Simulation summary

According to LDA, NbAlBa2O6 (Fm-3m) has a highest Γ-point phonon frequency of the simulation cell of 769.7 cm-1, a Hill-averaged Poisson ratio of 0.249, a longitudinal sound velocity vl (polycrystalline) of 7.117 km s⁻¹, a polycrystalline transverse sound velocity of 4.114 km s⁻¹ and a Debye temperature from elastic wave velocities of 590.3 K.
According to r²SCAN, BiAlScLiO6 (R3) has a harmonic average of the effective mass of holes over crystal directions of 3.491 m0, a highest Γ-point phonon frequency of the simulation cell of 686.1 cm-1 and a ΔE_mix vs. R3 LiSc2BiO6 and R3 LiAl2BiO6 of 22.26 meV per atom.
According to HSE, AlMgBa (I4/mmm) has a ΔHf of -0.15 eV/atom.
According to r²SCAN, In3GaS3Se3 (R3) (-3% biaxial strain in the (0001) plane) (remark: without LO-TO splitting) has a highest-frequency Γ mode without LO–TO splitting of 307 cm-1.
At the r²SCAN level, ordered BaSe0.25S0.5Te0.25 (Pmmm) shows a harmonic average of the effective mass of holes over crystal directions of 0.519 m0, a highest Γ-point phonon frequency of the simulation cell of 195.5 cm-1 and a ΔE_mix vs. Pmmm Ba4Se3Te and Pmmm Ba4S3Te of 15.59 meV per atom.
At the r²SCAN level, ordered Sr0.5Ca0.5ScSbO (Pmm2) shows a crystal density of 4.179 g/cc, a ⟨dNN⟩ of 2.385 Å, a lattice parameter a of 4.228 Å, a unit cell dimension b of 6.393 Å, a c-axis lattice parameter of 7.249 Å and a mean Sb-site bond distance (CN = 2) of 3.077 Å.
At the r²SCAN level, AlCu2Ir (F-43m) shows an electronic density of states near the Fermi level (within about 0.2 eV) of 0.332 states/eV per atom and a ⟨vF⟩ of 7.601 10⁵ m/s.
According to HISS+SOC, InPt6Ge (P4/mmm) has a theoretical energy gap of 0.00 eV.
According to r²SCAN50, Cd2OSe (Fdd2) has a theoretical direct band gap of 3.264 eV.
According to GGA-PBEsol, ZnMoTi2 (Fm-3m) has a minimum optical phonon frequency ω_min at the Γ point (imaginary modes negative) of 170.8 cm-1, a dimensionless electron–phonon coupling λel-ph of 0.840 and an electron mean free path at room temperature of 2.344 nm.
According to PET-MAD-S 1.6+D3(BJ) (machine-learned potential), PdO2 (P-3m1) has an incompressibility of 74 GPa.
At the HSE level, CuAu (R-3m) shows a ΔHf of -0.02 eV/atom. In experiments on CuAu (phase not stated), the formation enthalpy is -4.46 kcal/mol (298.15 K).
At the SCAN level, PtCuY2 (Fm-3m) shows a theoretical energy gap of 0.00 eV.
At the GGA-PBEsol level, GaAuPtMg2 (C2/c) shows a ΔHf of -0.61 eV/atom.
According to LDA, YGaCO (R-3m) has an average electron effective mass of 0.54 m0.
At the HSE level, La2Se3 (Pnma) shows a ΔHf of -2.30 eV/atom. As measured, La2Se3 (I-43d) has a formation enthalpy of -933.5 kJ/mol, or -1.935 eV/atom.